DFT results

According to BEEF-vdW on rev-vdW-DF2 geometries, an ordered monolayer of the thiol C11H24OS (R-SH → RS* + ½ H2, R = 11-hydroxyundecyl) on pristine Ir(111) (5.24 molecules per nm², 1 per cell) (remark: this kind of calculation missed its lab check; such changes were mostly too negative) has a work function change upon coating of -1.92 eV.